At the r²SCAN+rVV10 level, Au(100) slab, initially bare, with S surface coverage of 0.7 atoms per square nanometre (1.34 nm^2 surface supercell) (remark: from a provisional projection) shows a bond-averaged S-Au ICOHP for added S atoms with Au coordination number 4 of -1.74 eV and an avg. S-Au bond order from ICOBI, added S on 4 Au of 0.29.
At the transition-state theory with Eckart tunneling on ωB97M-V//ωB97X-D3(BJ) level, the protonolysis reaction SiCl$_{4}$(g) + CH$_{3}$CH$_{2}$OH(g) → SiCl$_{3}$OCH$_{2}$CH$_{3}$(g) + HCl(g) (remark: this method missed its lab check on rates; part of the path wasn't followed, so the barrier may be higher) shows a log10 of the fraction of collisions leading to reaction at 100 °C (high-pressure limit) of -13.7, a log10 of the fraction of collisions leading to reaction at 200 °C (high-pressure limit) of -12.0, a log10 of the fraction of collisions leading to reaction at 300 °C (high-pressure limit) of -10.8 and a log10 of the fraction of collisions leading to reaction at 400 °C (high-pressure limit) of -10.0.
According to ωB97X-D3(BJ), the gas-phase ligand exchange Al(CH3)2Cl + Si(CH3)3(N(CH3)2) → Al(N(CH3)2)(CH3)Cl + Si(CH3)4 has a new Al–N bond length in the first product of 1.76 Å, a Mayer bond order of the new Al-N bond in the first product of 1.19, a Hirshfeld charge q(Al) in the first product of 0.56 e, a distance between the newly bonded Si and C atoms in the second product of 1.88 Å, a Mayer bond order of the new Si-C bond in the second product of 1.12 and a charge on the silicon centre in the second product by Hirshfeld partitioning of 0.39 e.
According to DFT (PBEsol), layered hexagonal (held flat) Zn0.67Mg0.33O with Se on 4.17% of the anion sites (stress-free, one quasi-random Zn32Mg16O46Se2 cell) (remark: not checked against measurements) has an E − E$_{wz}$ of 85.0 meV per formula unit.
According to HSE06 on r²SCAN geometries, an O vacancy with one H 3.4 Å away (charge 0; as H on metal; the missing O was bonded to 2 In and 2 Ga; the metals nearest to the vacant site are In at 2.2 Å, In at 2.3 Å, Zn at 2.4 Å, In at 2.7 Å and Ga at 3.2 Å) in amorphous oxide with a metal composition of In:Ga:Zn = 2:3:1 (remark: not checked against measurements; a learned potential made the glass; this form is never the stable one in HSE06) has an rms EPR linewidth ΔB$_{rms}$ (whole pattern, In, Ga and H hyperfine structure) of 319.3 mT, an RMS field spread σ$_{B}$ of the whole In, Ga and H EPR hyperfine pattern about its center of gravity (largest single-nucleus contribution excluded) of 157.5 mT and a fractional spin participation ratio in a supercell of approximately 170 atoms of 0.053.
According to HSE06 on r²SCAN geometries, an O atom (bonded to 2 Ga and 1 Zn; 3.80 Å from the defect) at an O vacancy with one H 2.4 Å away (charge -1; as H on metal; the missing O was bonded to 2 Ga and 1 Zn; the metals nearest to the vacant site are Ga at 1.5 Å, Zn at 1.7 Å, Ga at 2.1 Å, Ga at 2.6 Å and Ga at 2.9 Å) in a-Ga-Zn-O (cation ratio Ga:Zn = 5:1) (remark: such values missed their lab check; a learned potential made the glass; metals trap two of the electrons) has a ¹⁷O quadrupole coupling C_Q (eQV_zz/h) of 5.39 MHz.
According to PBEsol on rescaled r²SCAN geometries, an isolated 1.27 nm thick (101) slab of Os$_{2}$Al$_{3}$ (I4/mmm) (atomic layers: 21, termination: Al on both faces, as-cut spacing to next Al layer: 0.59 Å) (remark: functionals differ widely on its moments) has a maximum atomic magnetic moment of 0.15 Bohr magnetons, a minimum atomic magnetic moment m$_{min}$ (negative when opposite to the largest moment) of 0.00 Bohr magnetons and a Σμ_i over all atoms in the 21-atom cell of 0.38 Bohr magnetons.
According to r²SCAN+rVV10, AlN in the flat-layer P6_3/mmc-type hexagonal structure (planarity imposed), with Ga on 16.7% and Y on 16.7% of cation sites (stress-free, Al$_{32}$Ga$_{8}$Y$_{8}$N$_{48}$ SQS supercell, one configuration) (remark: not checked against measurements) has an E − E$_{wz}$ of 261.8 meV per formula unit.
At the rev-vdW-DF2 level, an ordered monolayer of the amine C8H19N (R-NH2 → RNH2*, R = octyl) on clean θ-TaN(0001) (Ta-terminated) (coverage 5.38 molecules nm⁻², 2 per surface cell) (remark: not checked against measurements; the uncoated surface has a lower, rebuilt form) shows a per-molecule reaction energy ΔE$_{r}$ (from the uncoated surface and gaseous reactant, ΔE$_{r}$ < 0 favorable) of -1.59 eV and a SAM formation energy per area vs the unfunctionalized surface and gas-phase precursor (favorable when negative) of -8.5 eV/nm².
At the DFT (r2SCAN) level, an O atom (bonded to 3 In and 1 Zn; 3.58 Å from the defect) at interstitial H (charge +1; as a hydroxyl; nearest metals Zn at 2.4 Å, In at 2.6 Å, In at 2.7 Å, In at 2.8 Å and Zn at 2.8 Å) in a-In-Zn-O (cation ratio In:Zn = 5:1) (remark: not checked against measurements; a learned potential made the glass; without the cell's charged background, about 0.2 eV higher per unit of positive charge; with the core hole its sign may differ) shows an initial-state contribution to the O 1s binding energy shift from the average over O atoms in the defect-free film of 0.17 eV and an initial-state O 1s core-level shift (CLS) from the same atom's binding energy in the pristine structure of -0.01 eV.
According to rev-vdW-DF2, MoSSe bilayer (SeMoS/SMoSe from the bottom) with AbA AbA registry (vertical pressure P$_{z}$ = 2 GPa, site labels in bottom-up order, uppercase anions) (remark: not checked against measurements; sensitive to the choice of valence shells) has a generalized stacking fault energy (enthalpy) relative to AbA BcB of 148.28 meV per unit cell and a perpendicular distance between facing atomic planes of neighbouring layers of 3.390 Å.
According to ωB97M-V//ωB97X-D3(BJ), the gas-phase ion-pair formation e⁻ + Ti(NMe2)3(OSiH3) → Ti(NMe2)3⁺ + SiH3O⁻ + e⁻ (remark: not checked against measurements) has a thermochemical onset at 0 K of 7.83 eV.
At the r²SCAN molecular dynamics level, one impact of a neutral 25 eV Ne atom on Si(100)-2×1 fully covered by F-Si-Si-F dimers (normal incidence aimed 1.31 Å from one Si and 0.63 Å from another, these lying 2.5 Å and 3.9 Å below the top respectively, slab at 0 K, host's highest atom as depth zero with negative values above it) (remark: one trajectory, not a mean) shows a kinetic energy (KE) of the substrate atoms at a simulation time of 26.3 fs of 0.07 eV, a kinetic energy (KE) of the substrate atoms at a simulation time of 30.7 fs of 0.14 eV, a kinetic energy (KE) of the substrate atoms at a simulation time of 45.9 fs of 6.49 eV, a kinetic energy (KE) of the substrate atoms at a simulation time of 69.8 fs of 14.34 eV, a kinetic energy (KE) of the substrate atoms at a simulation time of 214.7 fs of 4.17 eV and a kinetic energy (KE) of the substrate atoms at a simulation time of 343.7 fs of 4.16 eV.
At the DFT (r2SCAN) level, interstitial O near the SiO$_{2}$/Si$_{0.5}$Ge$_{0.5}$(001) interface, with Si$_{0.5}$Ge$_{0.5}$ strained to match Si (1.9 Å into the amorphous SiO2 from interface 1, bonded to 2 Si at charge 0, Fermi level at the VBM of Si0.5Ge0.5, against O2 molecules) (remark: one site in one model; not checked against measurements) shows a ΔH$_{f}$ (q = 0) of -4.51 eV.
At the hybrid DFT (HSE06) level, Be on Ga's site in β-Ga2O3 (C2/m) (charge 0, spin 1/2, on the Ga site with 4 O at a mean 1.84 Å, about Cs symmetry, nucleus: Be with 3 O at 1.60 to 1.65 Å, part of the defect, 1.98 Å from the atom with the most spin) shows an atomic p spin population ρ$_{p}$ (PAW sphere) of -0.004 electrons.
At the hybrid DFT (HSE06) level, a Sc substitutional on Zn (Sc$_{Zn}$) in zinc-blende ZnS (most favourable atomic arrangement for each defect charge) (remark: not checked against measurements) shows a relaxation volume ΔV$_{rel}$ of the +1 charge state, Fermi energy at the valence band edge of 12.8 Å^3, a relaxation volume at charge +1, Fermi level at the bottom of the conduction band of 22.9 Å^3, a formation energy shift per percent of tensile biaxial (001) strain, q = +1, at E$_{F}$ = E$_{V}$ of -49 meV/% and a dE_f/dε (uniaxial stress ∥ [110], tensile ε > 0, q = +1, E$_{F}$ = E$_{VBM}$) of -25 meV/%.
At the DFT (r2SCAN) level, Ti substituting for Al at the coincidence interface of IrAl(110) with O-terminated α-quartz SiO2(0001) (one solute atom per 1.27 nm², matched at 10:6 surface cells, rotated by 0°, SiO2 strained by 1.4% and -0.6%) (remark: not checked against measurements; an idealized interface, with no sites tried inside the SiO2; the partner has distorted; the host has moments that may be an artifact) shows a solute binding energy at the most stable site relative to a substitutional site in bulk IrAl, negative if bound of -1.14 eV.
According to r²SCAN with HSE06 band edges, the B interstitial (B$_{i}$) in zircon (ZrSiO$_{4}$) (at the chemical-potential limit giving the lowest formation energy, Δμ(B) = -0.16 eV (elemental reference)) (remark: a lower state may be missing; not checked against measurements) has an E$_{f}$(q = +2, E$_{F}$ = E$_{VBM}$) of -2.91 eV, an E$_{f}$(q = +1, E$_{F}$ = E$_{VBM}$) of 0.68 eV, an E$_{f}$(q = 0, E$_{F}$ = E$_{VBM}$) of 6.25 eV, an E$_{f}$(q = -1, E$_{F}$ = E$_{VBM}$) of 10.74 eV, an E$_{f}$(q = -2, E$_{F}$ = E$_{VBM}$) of 16.13 eV and an E$_{f}$(q = -3, E$_{F}$ = E$_{VBM}$) of 21.69 eV.
At the HISS + one-dimensional multiphonon theory with HSE06 coupling level, the N-O pair (N$_{C}$–O$_{C}$) in 4H-carborundum (P6$_{3}$mc) (one C(h) and one C(k) site, total magnetic moment 1 μB in charge state 0 and 0 μB in charge state -1, metastable configuration for charge -1) (remark: one charge is never the lowest (negative U); such values missed their lab check badly, and real capture can be far faster) shows a direct NMP electron capture cross section, 300 K, charge state 0 of 1.2e-15 cm².
At the DFT (r2SCAN) level, an O atom (bonded to 2 In and 1 Ga; 1.92 Å from the defect) at an O vacancy (charge +2; the missing O was bonded to 3 In and 1 Ga; nearest metals Ga at 2.0 Å, In at 2.3 Å, In at 2.4 Å, In at 2.9 Å and In at 3.5 Å) in amorphous oxide with a metal composition of In:Ga:Zn = 10:1:1 (remark: such values missed their lab check; a learned potential made the glass; includes a lasting rearrangement of the glass) shows a ¹⁷O quadrupole coupling C_Q (eQV_zz/h) of 5.96 MHz and an EFG asymmetry parameter η of 0.18.
At the RPBE//r²SCAN+rVV10 level, the ligand transfer F* + SiCl4 → Cl* + SiFCl3, which hands Cl to a top Hf atom (originally bonded to 6 F; already with 2 Cl in place of as many F) on (100) facet of HfF$_{4}$ (1.52 nm^2 surface supercell) (remark: r2SCAN+rVV10 missed its lab check on barriers) shows a forward activation barrier starting from the adsorbed reactant of 2.15 eV, a saddle-point energy relative to the separated reactants of 2.43 eV and an effective activation energy E$_{a}$,eff (largest uphill climb from any state to a later one, desorption included) of 2.43 eV.
At the r²SCAN+rVV10 level, a single Si adatom on α-quartz SiO2(0001) with 9.7 geminal silanols per nm² (remark: not checked against measurements; the adatom is only metastable, as it can react with the surface) shows an adatom binding energy relative to the free atom (negative = bound) of -0.883 eV.
According to hybrid DFT (HSE06), an O atom (bonded to 3 Ga at 1.91 to 1.95 Å; 0.3 Å from the defect's centre; 1.4 Å into the GaN from the interface at the Ga face (0001) of GaN) at an N vacancy (charge -1; 1.3 Å into the GaN from the interface at the Ga face (0001) of GaN) in a stack of SiO$_{2}$/GaN system (polar GaN orientations) (remark: one small model of the interface; atoms move off their sites) has a ground-state intrinsic atomic orbital (IAO) charge on the oxygen atom of -0.73 e.
At the DFT (r2SCAN) level, Ru-site Nb in amorphous Ru$_{72}$B$_{28}$ (arithmetic mean over sites) (remark: not checked against measurements; a learned potential made the glass) shows a formation energy of the substitutional atom, bulk Nb and Ru references of -0.96 eV.
At the r²SCAN ΔSCF level, an O atom (neighbours In at 2.04 Å (which has 5 O), In at 2.10 Å (6 O), In at 2.11 Å (6 O)) in amorphous In-Ga oxide (In:Ga = 1:1) (defect-free, quenched sample 5) (remark: not checked against measurements; a learned potential made the glass) shows an O 1s XPS binding energy shift vs. the mean over O atoms in the defect-free film of -1.23 eV.
At the B2GP-PLYP-D3(BJ)//ωB97X-D3(BJ) level, the gas-phase dissociative ionization e⁻ + Sc(OH)(OEt)2 → Sc(OH)(OEt)⁺ + OEt + 2 e⁻ (remark: not checked against measurements; a structure keeps a stray imaginary mode) shows a thermochemical onset at 0 K of 10.74 eV.
At the harmonic transition-state theory on r²SCAN+rVV10//rev-vdW-DF2 level, the reaction W((CH3)3CN)* → W(CH3C(CH2)(CH3)N)* + H* on W(110) (remark: the same calculation in rev-vdW-DF2 missed its lab check on barriers; a bond is so stretched that an adsorbate may be little more than its pieces; a ligand is bound by another atom than usual; the barrier may be too low, as DFT didn't follow the whole path) shows a 200 °C forward rate constant, log10(k/s⁻¹) of 6.3, a 300 °C forward rate constant, log10(k/s⁻¹) of 7.4 and a 400 °C forward rate constant, log10(k/s⁻¹) of 8.2.
At the DFT (r2SCAN) level, a Zn atom (bonded to 4 O and 1 H; to 5 O without the defect; 1.93 Å from the defect) at an O vacancy holding two H (charge 0; as two H on metals; the missing O was bonded to 2 Ga and 2 Zn; nearest metals Zn at 1.9 Å, Ga at 2.0 Å, Ga at 2.1 Å, Zn at 2.4 Å and Zn at 3.4 Å) in amorphous oxide with a metal composition of In:Ga:Zn = 1:3:2 (remark: such values missed their lab check; a learned potential made the glass) shows a ⁶⁷Zn quadrupolar coupling constant C_Q of -12.9 MHz and an EFG asymmetry parameter η of 0.69.
At the r²SCAN + T-matrix and Boltzmann transport level, the F interstitial (F$_{i}$) in corundum (aluminum(III) oxide) (defect charge +1, conc. 1E20 cm-3, temp. 300 K, relaxation-time approx., w/o free-carrier scattering) (remark: this method missed its lab check on dopants that give free carriers; the defect's scattering is probably a little low; may not be converged in the phonon mesh) shows a frequency below which phonons contribute 50% of κ$_{L}$ of 4.5 THz and a phonon mean free path at 50% cumulative thermal conductivity of 43 nm.
At the DFT (r2SCAN) level, the Be-H pair (Be$_{C}$–H$_{i}$) in cubic diamond (carbon) (most favourable atomic arrangement for each defect charge) shows a lowest principal elastic dipole moment at charge 0 (positive sign: defect expands the lattice) of 9.1 eV, an intermediate principal elastic dipole component, charge 0 (sign convention: positive = expansive) of 21.3 eV and a largest principal value of the elastic dipole tensor in charge state 0 (positive for lattice expansion) of 22.6 eV.
At the PBEsol ΔSCF on r²SCAN geometries level, the Al-Si pair (Al$_{Si}$–Si$_{Hf}$) in hafnon (hafnium(IV) silicate) (charge -1, atom: Si with 5 O at 1.70 to 1.91 Å and 1 Si at 2.55 Å, part of the defect) (remark: such values missed their lab check; the frozen core may make Si's shifts 10 to 20% too large) shows a Si 2p binding energy shift with respect to the pristine bulk of 1.64 eV.
At the PBEsol on HSE06 geometries level, the F-W pair (F$_{O}$–W$_{Hf}$) in hafnium zirconate (Pc) (polar orthorhombic phase, Hf and Zr in alternate (001) planes, charge +1, spin 1, on the O site with 2 Hf and 1 Zr at a mean 2.11 Å, about C1 symmetry, nucleus: F with 1 W at 2.14 Å, 1 Hf at 2.29 Å and 1 Zr at 2.31 Å, part of the defect, 2.14 Å from the atom with the most spin) (remark: in a test radical the isotropic part was over 25% off the all-electron value) shows an isotropic ¹⁹F hyperfine coupling constant of 5.43 MHz and an anisotropic ¹⁹F hyperfine constant b (A∥ = a + 2b) of -11.7 MHz.